Calculated properties

[HSE06] CaTi₂Au₃ (P4/mmm, No. 123): magnetization M = 0.43 Bohr magnetons per atom
[HSEsol+SOC] Sc₂Ti₃N₄ (P3̄m1, No. 164) (remark: doubtful): DOS near E_F (about ±0.2 eV) = 0.268 states/eV per atom